When monoclinic scandium indium chloride (ScInCl₆) (space group C2) is calculated with r2SCAN+rVV10, the electron effective mass m* is 3.00 m0.
When MgHfCoRh (space group F-43m) is calculated with DFT-r2SCAN, the density of states at the Fermi level is 0.37 per eV per atom.